Crystal & Space group & Case & Functional & Result \\
\hline
Au4Ca5Mg & #123 & - & r2SCAN & lattice parameter a 3.649 Å; c 18.79 Å; mass per unit volume 6.719 g/cm^3; average nearest-neighbour interatomic distance 3.145 Å; shortest Au–neighbor distance in the first coordination shell 3.084 Å; first-shell Au bond distance (max.) 3.162 Å \\
Ba2GaO6V & #225 & - & vdW-DF-C09 & ΔH_f -3.0 eV per atom \\
F8Li6Sr & #148 & - & PBEsol & ΔH_f -3.1 eV per atom \\
Al2HgPo4 & #82 & (001) in-plane biaxial strain of +1% & HSE06 & calculated smallest valence-to-conduction band gap at the same k-point 0.851 eV; energy relative to the unstrained structure 0.675 meV per atom; mean in-plane stress (negative in compression) 0.317 GPa \\